Calculated properties

Q: What does r2SCAN give for VNiSi (No. 62)?
A: The average volume per atom is 12.2 Å^3/atom.

Q: What does perturbation theory (r²SCAN) give for Zn2BeO3 (No. 44)?
A: The ε∞ used in AMSET is 3.8.

Q: What does HSE06 give for Sr5Bi2O2 (No. 46)?
A: The average volume per atom is 30.3 Å^3/atom.

Task: estimate the r²SCAN+rVV10 result for VS4I (P-1).
Answer: mass per unit volume 3.39 g/cm3, formation energy with respect to competing phases 20 meV/atom, cohesive energy 3.65 eV per atom and total DOS at the Fermi energy 0.31 per eV per atom

Task: estimate the isotropic Eliashberg theory in r²SCAN result for Sr2Pd4P3 (No. 119).
Answer: isotropic Eliashberg Tc 0.2 K

Q: What does an optimally tuned hybrid (PBE-based, with a spin-orbit correction) give for LaCuSe2 (No. 14)?
A: The calculated direct–fundamental bandgap difference (optimally tuned hybrid functional) is 0.00 eV.

Q: What does PBEsol give for FeCo2B (No. 62)?
A: The mean spin polarisation of the phonon-limited current is 87 %, the maximum spin polarization of the phonon-limited current over all directions is 91 %, the magnitude of the mean spin polarization P of the phonon-limited conductivity is 87 % and the lowest principal resistivity ρ_min at room temperature (phonon scattering only) is 24.56 μΩ·cm.

Q: What does r2SCAN give for Tl2FeF5 (P4/mmm)?
A: The formation energy from the elements is -2.29 eV per atom.